Calculated properties

Compound, Symmetry, Case, Functional, Surface energy [J m-2]
SnPt4, "Imma, #74", "(001) surface plane, 22.0-Å-thick slab", GGA-PBEsol, 1.84